Simulation summary

ramsdellite MnO2 (space group Pnma) was studied in r²SCAN+U, where its bulk modulus equals 148 GPa. As measured, MnO2 (pyrolusite, P42/mnm) has a bulk modulus of 260 GPa (isothermal). LaAuAl4 (space group Cmcm) was studied in DFT (r2SCAN), where its bulk modulus equals 86 GPa. hexagonal Y3PdAgAuIn3 (space group #174) was studied in DFT (r2SCAN), where its bulk modulus equals 88 GPa. cubic MnRh5Se8 (space group #216) was studied in DFT (r2SCAN), where its bulk modulus equals 94 GPa. orthorhombic La3YSb2 (space group #71) was studied in r²SCAN+rVV10, where its bulk modulus equals 56 GPa. tetragonal Sr2InBi5 (space group #139) was studied in r²SCAN+rVV10, where its bulk modulus equals 45 GPa. TaMnRh6 (space group P4/mmm) was studied in DFT (r2SCAN), where its bulk modulus equals 250 GPa. Ti3P (space group P42/n) was studied in DFT (r2SCAN), where its bulk modulus equals 150 GPa. hexagonal Nb4GaC2N (space group #187) was studied in DFT (r2SCAN), where its bulk modulus equals 221 GPa. tetragonal HfPd5Al4 (space group #123) was studied in DFT (r2SCAN), where its bulk modulus equals 167 GPa. C8H8OS2 (space group P21) was studied in r²SCAN+rVV10, where its bulk modulus equals 13 GPa. Within DFT (r2SCAN), tetragonal Ca5Cu2Cd (space group #140) is found to have a bulk modulus of 31 GPa.